Computed values

triclinic Zr15Hf4ScLiO39(1 0 -1) surface in P1, no. 1
functional: r²SCAN
surface energy γ: 1.34 J/m2

AcAs in Fm-3m, (100) surface
functional: r²SCAN
surface energy γ: 0.60 J/m2

Hf3N in P6322, (11-21) surface
functional: r²SCAN
surface energy γ: 2.18 J/m2

tetragonal SnZnMgO4(1 1 0) surface in I-42d, no. 122
functional: r²SCAN
surface energy γ: 1.60 J/m2

monoclinic Te4S5(1 0 0) surface in C2, no. 5
functional: r2SCAN+rVV10
surface energy γ: 0.21 J/m2

CaAlCrO4 in Pnma, (100) surface
functional: r²SCAN
surface energy γ: 1.84 J/m2

monoclinic Pd2NiCo3(0 1 0) surface in Pm, no. 6
functional: r²SCAN
surface energy γ: 1.84 J/m2

orthorhombic InScCu2Ba3O5Te2(0 1 0) surface in Cmce, no. 64
functional: r²SCAN
surface energy γ: 0.69 J/m2